{"compound": "IrNbSi", "space_group": "Pnma", "method": "DFT (r2SCAN)", "Nb-4d N(E_F) per eV per Nb atom": 0.33, "Ir-5d N(E_F) per eV per Ir atom": 0.18, "Si-3p N(E_F) per eV per Si atom": 0.038}